Calculations on In3P2As (P3m1) with PBE0 yield a theoretical E_g^dir of 1.553 eV. With HSE06@PBE, we obtain for SrNaP (P6̄2m, No. 189) a theoretical E_g^dir of 2.148 eV.